Simulation summary

* CrMo2WN4 (P3m1, trigonal), substitutional Sn impurity at the Cr site (site 1 of 2), 25% Sn: PBEsol (remark: doubtful: the result may have an error that comes from the set-up or the analysis) average bond length at the dopant site (6 nearest neighbors) 2.645 Å
* Zr4P3S (R-3m, rhombohedral), substitutional Nb impurity at the Zr site (next to 6 P), 1 in 16: r2SCAN average bond length at the dopant site (6 nearest neighbors) 2.607 Å
* V2Ca3O8 (C2/m, monoclinic), substitutional Pd impurity at the Ca site (site 1 of 2), 1 in 12: HSE06 (remark: doubtful: the cell's symmetry or starting geometry may have kept it from a lower structure) average bond length at the dopant site (6 nearest neighbors) 2.287 Å
* ZnSiO3 ilmenite, substitutional Fe impurity at the Si site, 1 in 8: r2SCAN (remark: doubtful) average bond length at the dopant site (6 nearest neighbors) 1.921 Å, relative change in volume per atom 1.396 %
* Ge7S2SeTe4 (Cm), Sb substituting for Te (site 4 of 4), 1 in 12: PBEsol average bond length at the dopant site (6 nearest neighbors) 2.871 Å
* Ni2GeO4 (Fd-3m), Se substituting for Ni, 1 in 8: HSE06 average bond length at the dopant site (6 nearest neighbors) 2.277 Å, relative change in volume per atom 5.282 %
* Sn3CdTe4 (P4/mmm, tetragonal), substitutional Cu impurity at the Sn site (site 1 of 2), 1 in 12: r2SCAN (remark: doubtful: a label or description may not fit the structure that was computed) average bond length at the dopant site (6 nearest neighbors) 3.039 Å
* ilmenite-type SnCaO3, substitutional Ir impurity at the Sn site, 1 in 8: r2SCAN (remark: doubtful: the run may have ended in a false, metastable or unconverged electronic or spin state) average bond length at the dopant site (6 nearest neighbors) 2.032 Å
* FeV4Ge3 (C2/c, monoclinic), substitutional Os impurity at the Fe site, 1 in 4: r2SCAN (remark: doubtful: the cells may be in different spin or electronic states, so their differences needn't come from the stated change) average bond length at the dopant site (6 nearest neighbors) 2.514 Å, relative change in volume per atom 0.709 %
* La6Sn2Te3S (P-1), Hf substituting for La (next to 2 S, 1 Sn and 3 Te), 1 in 18: r2SCAN (remark: doubtful: the result may have an error that comes from the set-up or the analysis) average bond length at the dopant site (6 nearest neighbors) 3.076 Å